{"formula": "indium gallium aluminum antimonide (InGaAlSb3)", "sg": "Imm2", "case": "(001) facet, a half-occupied layer of In termination above Sb and Al, from the bulk band edges", "xc": "HSE", "EA [eV]": 3.56}
{"formula": "Ti4BN2", "sg": "Cmcm", "case": "Si as a dilute alloying solute", "xc": "r²SCAN", "remark": "it replaces B", "enthalpy of dissolution per solute atom at saturation [eV]": 0.63, "solute relaxation volume [Å³ per solute atom]": 7.6}
{"formula": "BaAgTeF", "sg": "P4/nmm", "case": "F antisite on the Te site (F_Te)", "xc": "HSE", "remark": "further charges may be stable", "(1+/1-) defect level above the top of the valence band [eV]": 0.97, "(1+/1-) defect level below the bottom of the conduction band [eV]": 1.55}
{"formula": "yttrium tungsten nitride (YWN3)", "sg": "Ama2", "case": "(100) facet, YWN3 termination above YWN3, from the bulk band edges", "xc": "HSE", "EA [eV]": 2.73}
{"formula": "CuAl3As2Se2", "sg": "P-4m2", "case": "Si replacing Al (Si_Al), site 1d at 0 0 0.5, in the growth that favours it most", "xc": "r²SCAN with HSE06 band edges", "defect formation energy ΔH_D,q (q = +1, E_F = E_V) [eV]": -0.34, "defect formation energy ΔH_D,q (q = -1, E_F = E_V) [eV]": 3.22}
{"formula": "zinc-blende ZnS", "case": "migration of the Pd interstitial, q=0", "xc": "RPA+ on r²SCAN's orbitals", "remark": "this method missed its lab check", "3D migration barrier [eV]": 0.44}
{"formula": "beta-gallium(III) selenide(010) slab", "case": "a half-occupied layer of Ga2Se2 termination above GaSe", "xc": "r²SCAN", "shift of the outer Se atoms toward the vacuum, relative to the slab midplane [Å]": -0.18, "shift of the outer Ga atoms toward the vacuum, relative to the slab midplane [Å]": -1.17}
{"formula": "alpha-beryllium iodide", "sg": "Ibam", "case": "Li replacing Be (Li_Be)", "xc": "r²SCAN+rVV10 with HSE06 band edges", "remark": "further charges may be stable", "zero-phonon line (ZPL) for electron capture at q = 0 [eV]": 3.51, "Franck-Condon shift d_FC for capture of an electron by a center of charge 0 [eV]": 0.71, "average vibrational quantum for electron capture by a centre of charge 0 [meV]": 29, "classical electron capture barrier for charge state 0 [eV]": 2.76, "PL band maximum ħω_max for radiative capture of a CBM electron in charge state 0 [eV]": 2.80, "emission bandwidth at 300 K for electron capture by a center of charge 0 [eV]": 0.47}
{"formula": "xifengite (Fe5Si3)", "case": "(10-11) facet, Fe termination above FeSi", "xc": "r²SCAN", "vacuum work function [eV]": 4.54}
{"formula": "β-strontium cyanamide", "case": "Cu interstitial (Cu_i)", "xc": "r²SCAN with HSE06 band edges", "remark": "further charges may be stable", "number of unpaired electrons in the +2 charge state": 1, "number of unpaired electrons in the +1 charge state": 0.00, "number of unpaired electrons in the -1 charge state": 0.00}
{"formula": "hafnium palladium antimonide (Hf2PdSb3)", "sg": "P-4m2", "case": "Cu as a dilute alloying solute", "xc": "r²SCAN", "remark": "it replaces Pd; with a chemical potential of -1.09 eV for the replaced atom", "impurity solution energy relative to its pure element [eV]": -0.30}
{"formula": "YBO2Se(130) slab", "sg": "Cmc21", "case": "Se termination above O, from the bulk band edges", "xc": "HSE", "EA [eV]": 3.31}